{"formula": "interfacial Si dangling bond with two Si and one Ge neighbours at HfO2/SiO2 on Si0.75Ge0.25(001) coherently strained to Si", "case": "0.4 Å into the Si0.75Ge0.25 from interface 1, the upper (001) face of Si0.75Ge0.25 against SiO2, total charge -1, reaction: Si-H + H in a bond of the channel → bare Si + H2", "xc": "DFT (r2SCAN)", "remark": "one path at one site in one model; the bonds that change differ from those named; the same calculation in HSE06 missed its lab check", "energy of the initial state relative to the neutral dangling bond alone, H2 in the gas and an electron at the conduction edge of Si0.75Ge0.25 [eV]": -0.24, "energy of the transition state relative to the neutral dangling bond alone, H2 in the gas and an electron at the conduction edge of Si0.75Ge0.25 [eV]": 0.74, "energy of the final state relative to the neutral dangling bond alone, H2 in the gas and an electron at the conduction edge of Si0.75Ge0.25 [eV]": -0.54}